Task: estimate the DFT (PBEsol) result for V3W2Al (P4/mmm).
Answer: volume per atom 14.2 Å³/atom

Q: What does DFT (PBEsol) give for rhombohedral ZnHg3SeTe3 (R3m, No. 160) (remark: without LO-TO splitting)?
A: The highest-frequency Γ mode without LO–TO splitting is 191 cm-1.